Calculations on the gas-phase ligand exchange Ru(CH2CHCH2)2(cod) + BH3 → RuH(CH2CHCH2)(cod) + BH2CH2CHCH2 (cod: 1,5-cyclooctadiene) with ωB97X-D3(BJ) yield an entropy of reaction at 298 K and 1 bar of 78.1 J/(mol K) and a zero-point vibrational energy contribution to the heat of reaction of -3.7 kJ mol⁻¹.
With r2SCAN ΔSCF on r2SCAN+rVV10 geometries, we obtain for a C atom (bonded to 3 H and N; one of 6 alike) of intact adsorbed HfCp(NMe2)3 on pristine (001) facet of m-HfO2 (coverage 0.95 × 10¹⁴ cm⁻²) (remark: its lab check passed, but had no case like this; the surface is metastable, as it has a lower form; partly dissociated, with a bond stretched by over 18%; a bond of the surface opens) a C 1s binding energy (referenced to the vacuum level of the adsorbate-free surface, calibrated to one measured line) of 290.50 eV.
With optB88-vdW//rev-vdW-DF2, we obtain for the reaction Rh(C2H4)2(Cp)* → Rh(C2H4)(Cp)* + C2H4* on Rh(211) precovered with 7.9 NH per nm² (supercell area of 1.78 nm²) (remark: the same calculation in rev-vdW-DF2 missed its lab check on clean surfaces' barriers; the layer rearranges into a higher form than its reference, and a lower one may exist; any barrier to entering the layer is left out) a TS energy vs. gas-phase reactant of -0.01 eV.
Calculations on Si on C's site next to Si on C's site in 4H-SiC in P63mc (4H polytype, charge +1, spin 1/2, on the hexagonal site of C and the hexagonal site of C, about Cs symmetry, nucleus: Si with 4 C at 1.86 to 1.89 Å, 3.75 Å from the atom with the most spin, mean of 2 alike) with r2SCAN on HSE06 geometries (remark: the isotropic part lacks core polarization) yield an isotropic part of the ²⁹Si hyperfine tensor of -3.26 MHz and an anisotropic HF interaction constant b for ²⁹Si (defined by A∥ = a + 2b) of -0.73 MHz.
With binary-encounter-Bethe (BEB) theory on G0W0 levels//ωB97X-D3(BJ), we obtain for gaseous P(SH) (name: (sulfanyl)phosphorus) (remark: not checked against measurements; a ground state's spin is unsure) a σ_ion (total, electron impact, 10 eV) of 0.236 Å², a σ_ion (total, electron impact, 12 eV) of 0.849 Å², a σ_ion (total, electron impact, 15 eV) of 2.22 Å², a σ_ion (total, electron impact, 20 eV) of 4.28 Å², a σ_ion (total, electron impact, 30 eV) of 6.78 Å² and a σ_ion (total, electron impact, 50 eV) of 8.24 Å².
With rev-vdW-DF2, we obtain for Co(CH2CHCH2)(CO)3* + H* → Co(CO)3* + CH3CHCH2* on Co/Si-terminated CoSi(100) with 15.4 H/nm² precoverage (supercell area of 1.56 nm²) (remark: this method missed its lab check on clean surfaces' barriers; an adsorbed state may be short-lived; the barrier may be too low, as DFT didn't follow the whole path; only an estimate, as no saddle converged; further bonds break past the saddle) an activation barrier from reactants adsorbed at infinite separation of 0.95 eV.
With r²SCAN, we obtain for a freestanding (110) thin film (t = 0.99 nm) of CuAl2 in I4/mcm (9 atomic layers, Al termination on both faces, as-cut d12 = 1.35 Å to the subsurface Al layer, ordered Cl overlayer on the top face, coverage 4.9 atoms nm⁻², T = 300 K, I ∥ [001], atomic-sphere projection) a G_ads/G_total (ballistic, adsorbed Cl) of 2.4 %, a layer-resolved ballistic conductance fraction (layer 1 from the top, Al plane) of 6.8 %, a layer-resolved ballistic conductance fraction (layer 2 from the top, Al plane) of 4.4 %, a layer-resolved ballistic conductance fraction (layer 3 from the top, Cu plane) of 22.9 %, a layer-resolved ballistic conductance fraction (layer 4 from the top, Al plane) of 5.5 % and a layer-resolved ballistic conductance fraction (layer 5 from the top, Al plane) of 9.6 %.
Calculations on the gas-phase ligand exchange Ti(N(CH3)2)2Cl2 + SiH2Cl2 → Ti(N(CH3)2)Cl3 + SiH2ClN(CH3)2 with transition-state theory with Eckart tunneling on ωB97M-V//ωB97X-D3(BJ) (remark: not checked against measurements; a lower saddle may exist) yield a log10 of the bimolecular rate constant in cm³/(molecule·s) at 100 °C (high-pressure limit) of -19.8, a log10 of the bimolecular rate constant in cm³/(molecule·s) at 200 °C (high-pressure limit) of -19.2, a log10 of the bimolecular rate constant in cm³/(molecule·s) at 300 °C (high-pressure limit) of -18.7 and a log10 of the bimolecular rate constant in cm³/(molecule·s) at 400 °C (high-pressure limit) of -18.4.
With r2SCAN+rVV10 with PBEsol's Born charges and ε∞, we obtain for perovskite BaZrO3 with 2 N for O and 1 O vacancy in 8 formula units (lowest arrangement found, stress-free, space group Pm, pseudocubic axes a ≤ b ≤ c, single domain at 0 K and fixed strain) (remark: not checked against measurements; functionals disagree on whether it's polar) an a-axis large-signal dielectric constant κ for a ±1 MV/cm field swing of 39.4, an induced polarization P_ind (1 MV/cm, E ∥ a) of 3.40 μC/cm2 and an energy stored per unit volume at 1 MV/cm in the a direction of 1.69 J/cm³.
Calculations on the Li(Al) defect in alpha-Al2O3 in R-3c (q = -2, point group C3) with PBEsol at r2SCAN's lattice yield a mean separation of the defect's lithium atom from 3 neighbouring oxygen atoms of 1.903 angstrom.
With transition-state theory on HSE06-D3(BJ)//r2SCAN+rVV10, we obtain for the etch step OH(g) → OH (on the site's own Si and its neighbour Si), with the surface's Si-Si parted (the first reaction of OH• near the Si-Si back bond of (*Si)(*SiH)2Si(OH)) on Si(110) with one H bonded to every outermost Si atom (1.25 nm² supercell) (remark: this method missed its lab check on barriers; a barrierless path may exist; a lower path may exist; another bond may react more easily; semilocal DFT tends to lower or remove radicals' barriers) a log10 of the barrier-crossing rate constant in s⁻¹ from the initial state, 25 °C of 10.3, a log10 of the barrier-crossing rate constant in s⁻¹ from the initial state, 250 °C of 11.3 and a log10 of the barrier-crossing rate constant in s⁻¹ from the initial state, 600 °C of 11.8.
Calculations on an O atom (bonded to 2 In, 1 Ga and 1 Zn; to 1 In, 1 Ga and 1 Zn without the defect; 3.86 Å from the defect) at an O vacancy (charge +2; the missing O was bonded to 1 In, 1 Ga and 1 Zn; nearest metals In at 2.2 Å, Ga at 2.5 Å, Zn at 2.7 Å, Zn at 2.7 Å and In at 3.5 Å) in amorphous oxide with a metal composition of In:Ga:Zn = 3:2:1 with HSE06 on r2SCAN geometries (remark: such values missed their lab check; a learned potential made the glass) yield an oxygen-17 quadrupolar coupling C_Q of -3.94 MHz.
With HSE06-D3//r2SCAN+rVV10, we obtain for Zr(NMe2)4 adsorbed on bare β-Si3N4(0001) (non-dissociative adsorption, θ = 0.67 nm⁻²) (remark: not checked against measurements; partly dissociated, with a bond stretched by over 18%; the surface is metastable, as it has a lower form) an adsorption energy E_ads (negative = exothermic) of -9.22 eV.
With ωB97M-V//r2SCAN+rVV10, we obtain for the etch step (*O)3SiF + HF(g) + NH3(g) → (*O)2SiF2 + *OH + NH3(g) (HF breaking the Si-O back bond, with NH3 as the proton's relay) on amorphous SiO2 slab with an areal density of 4.1 OH per nm² (initial bond lengths at one Si site: Si–F 1.59 Å, Si–O 1.60, 1.63, 1.63 Å, cell area 1.45 nm²) (remark: not checked against measurements; one patch of a glass that a learned potential made; one site of one small amorphous model; the reference surface relaxed to a lower form; the surface is metastable, as it has a lower form) a reaction energy ΔE = E(separated products) − E(separated reactants) of -1.01 eV, a best-site net reaction energy including product desorption, relative to the separated reactants of -1.61 eV and a final-state energy before desorption, relative to the separated reactants of -1.71 eV.
Calculations on Si-Si scission by OH⁻(aq) (Si model cluster: Si(SiH3)2(OH)-SiH3) (6 extra explicit H2O, [etchant] = 1 M, associative pathway) with ωB97M-V/SMD//B3LYP-D4 (remark: this method missed its lab check) yield an E_elec(PC) rel. to isolated reactants of -159.5 kJ mol⁻¹.
Calculations on P_S in free-standing monolayer 2H-WS2 under 4% biaxial tensile strain with rev-vdW-DF2 (remark: a lower bound, as the guest's own compounds aren't counted; not checked against measurements) yield a neutral formation energy, W-rich, with P from black P of 0.51 eV and a neutral formation energy, S-rich, with P from black P of 1.68 eV.
Calculations on an F atom (bonded to Ta) of intact adsorbed TaF5 on bare Mo(110) (coverage 0.89 per nm²) with r2SCAN ΔSCF on r2SCAN+rVV10 geometries (remark: not checked against measurements; partly dissociated, with a bond stretched by over 18%) yield a ΔEB(F 1s) + Φ(adsorbate-free surface), relative to the average over 5 F bonded to Ta in gaseous TaF5 of -3.84 eV, an initial-state part of the F 1s shift (relative to F bonded to Ta in gaseous TaF5, a mean over 5 such atoms, after adding the adsorbate-free surface's work function) of -1.18 eV and a final-state (screening) part of the F 1s shift (relative to F bonded to Ta in gaseous TaF5, a mean over 5 such atoms, after adding the adsorbate-free surface's work function) of -2.66 eV.
Calculations on the gas-phase dissociative electron attachment e⁻ + CuCl(PMe3) → Cu(PMe3)⁻ (as loosely held pieces) + Cl with CCSD(T)//ωB97X-D3(BJ) (remark: not checked against measurements) yield a thermochemical threshold at 0 K of 4.64 eV.
Calculations on the Pd(Ti) defect in rutile TiO2 in P42/mnm (charge +1, spin 1/2, about C1 symmetry, nucleus: Ti with 6 O at 1.80 to 2.16 Å, 2.16 Å from the atom with the most spin) with HSE06 (remark: a lower, rearranged state exists) yield a Voronoi spin population of the atom of -0.015 electrons, a site-projected net spin of s character (PAW sphere) of -0.001 electrons, a spin-up minus spin-down p occupation in the atom's PAW sphere of -0.003 electrons and a d-orbital spin population in the atom's PAW sphere of -0.013 electrons.
Calculations on in-plane Si diffusion at the Ir(111)/TiN(111) coincidence interface (Ti-terminated TiN) (16:13 lattice match, 13.9° rotation, strains of 0.8% and 0.8% in TiN) with PBEsol (remark: the same calculation in r2SCAN missed its lab check; an idealized interface; metastable, as the host can rebuild around the defect) yield an activation enthalpy of diffusion in the [-101] direction, including any defect formation enthalpy of 3.44 eV, an activation enthalpy of diffusion in the [1-21] direction, including any defect formation enthalpy of 3.44 eV, a change in diffusion activation energy from bulk to boundary (direction of lowest activation energy) of -0.17 eV and a lowest grain-boundary diffusion activation energy relative to bulk, including the segregation energy of -0.25 eV.
With RPBE, we obtain for AlN in F-43m (sheared along [-1-12] on (111), cell otherwise free to relax) (remark: not checked against measurements; in r2SCAN an instability sets in before the peak) a γ_eng at τ_peak of 35 %.
Calculations on rutile TiO2 codoped with 1 Zn_Ti and 2 Ta_Ti per 16 f.u. (most stable configuration found, fully relaxed cell, monoclinic Cm, parent rutile axes with a ≤ b, monodomain, constant strain, T = 0 K) with PBEsol (remark: the same calculation in r2SCAN+rVV10 missed its lab check; the rutile cell can't hold a distortion that may lower it; functionals disagree on how polar it is; the cell is polar, so this may be a frozen ferroelectric's response; undoped rutile TiO2 comes out much too soft) yield a mean zero-frequency dielectric permittivity ε(0) of 215, a static dielectric tensor component εaa of 206, a static permittivity in the b direction of 206 and a static dielectric tensor component εcc of 231.
With HSE06 on r2SCAN geometries, we obtain for an O atom (bonded to 3 In and 1 Zn; 2.87 Å from the defect) at an O vacancy (charge +2; the missing O was bonded to 2 In and 2 Zn; nearest metals Zn at 2.1 Å, In at 2.4 Å, Zn at 2.5 Å, In at 2.7 Å and In at 3.2 Å) in a-In-Zn-O (cation ratio In:Zn = 2:1) (remark: such values missed their lab check; a learned potential made the glass) an oxygen-17 quadrupolar coupling C_Q of 3.35 MHz.
With r²SCAN, we obtain for the neutral V(Ru) defect in RuAl in Pm-3m (rich limits from the elemental reference phases or the onset of spontaneous vacancy formation, neglecting secondary compound phases) (remark: not checked against measurements) a formation energy in the Ru-rich limit of 1.78 eV and a formation energy in the Al-rich limit of 0.35 eV.